Calculated properties

Compound & Space group & System & Theory & Remark & Result & experimental value \\
\hline
YZn$_2$Al$_2$ & I4/mmm & Al-site In (In$_\text{Al}$), 1 of 10 replaced & DFT (r2SCAN) & - & lattice constant a 4.093 Å; lattice constant c 11.00 Å; mean distance from the doped site to its 8 nearest neighbours 2.794 Å; change in volume per atom 1.598 % & - \\
Hf$_4$AuSnN$_2$ & P$\bar{6}$m2 & - & DFT (r2SCAN) & - & lattice constant a 3.258 Å; lattice constant c 14.12 Å & - \\
Ca$_8$Ir$_8$SO$_{27}$ & C2 & - & DFT (r2SCAN) & - & lattice constant a 10.30 Å; lattice constant b 10.20 Å; lattice constant c 10.31 Å & - \\
Fe2Co3 & P-6m2 & Ir substituting for Co (site 4 of 4), 16.7% Ir & DFT (PBEsol) & - & lattice constant a 2.531 Å; lattice constant c 20.40 Å; mean distance from the doped site to its 12 nearest neighbours 2.560 Å; change in volume per atom 11.26 % & - \\
Pt$_5$S$_3$Se$_6$Te & P3m1 & - & r2SCAN+D3(BJ) & - & lattice constant a 3.711 Å; lattice constant c 25.75 Å & - \\
corundum-type Ti2O3 & R-3c & Hf substituting for Ti, 1 in 16 & DFT (r2SCAN) & - & lattice constant a 5.118 Å; lattice constant c 13.84 Å; mean distance from the doped site to its 6 nearest neighbours 2.088 Å; change in volume per atom 1.478 % & - \\
LaScAl$_2$ & P4/mmm & Al-site Zn (Zn$_\text{Al}$), 25% Zn-doped & DFT (r2SCAN) & - & lattice constant a 3.559 Å; lattice constant c 7.272 Å; mean distance from the doped site to its 13 nearest neighbours 3.235 Å; change in volume per atom -1.128 % & - \\
Zn4Al & R-3m & - & DFT (r2SCAN) & - & lattice constant a 2.784 Å; lattice constant c 32.86 Å; density 6.516 g/cm³; mean distance to the nearest neighbour 2.707 Å; shortest distance between two atoms 2.697 Å & - \\
ScRhIn5 & P4/mmm & - & DFT (r2SCAN) & - & lattice constant a 4.564 Å; lattice constant c 7.320 Å & - \\
half-Heusler TiPtGe & - & Pt-site Lu (Lu$_\text{Pt}$), 6.25% Lu-doped & DFT (r2SCAN) & - & lattice constant a 5.993 Å & - \\
Rh$_2$Pd & I4/mmm & Rh-site Ni (Ni$_\text{Rh}$), 1 of 18 replaced & DFT (r2SCAN) & doubtful: the cells may be in different spin or electronic states, so their differences needn't come from the stated change & lattice constant a 2.709 Å; lattice constant c 11.53 Å; mean distance from the doped site to its 12 nearest neighbours 2.678 Å; change in volume per atom -0.223 % & - \\
Y$_2$IrSi$_2$ & C2/m & - & DFT (r2SCAN) & - & lattice constant a 10.61 Å; lattice constant b 4.206 Å; lattice constant c 10.05 Å & - \\
Nb$_2$Mo$_6$C$_3$N$_5$ & P3m1 & Mo-site W (W$_\text{Mo}$) (site 2 of 6), 16.7% W-doped & DFT (r2SCAN) & - & lattice constant a 2.899 Å; lattice constant c 22.93 Å; mean distance from the doped site to its 6 nearest neighbours 2.215 Å; change in volume per atom 0.088 % & - \\
PbCdSn2Se4 & Cccm & - & DFT (r2SCAN) & - & lattice constant a 8.498 Å; lattice constant b 11.89 Å; lattice constant c 8.494 Å; density 6.758 g/cm³; mean distance to the nearest neighbour 2.914 Å; mean distance from Cd to its 6 nearest neighbours 2.946 Å & - \\
KB$_6$ & Pm$\bar{3}$m & - & DFT (r2SCAN) & - & lattice constant a 4.212 Å & a = 4.233 Å (cubic) \\
Sr3Pt4Al4 & I-42m & - & DFT (r2SCAN) & - & lattice constant a 7.854 Å; lattice constant c 7.854 Å & - \\